orthorhombic In2Te5 in Cmc21 by DFT-HSE06 → calculated band-gap energy 1.2 eV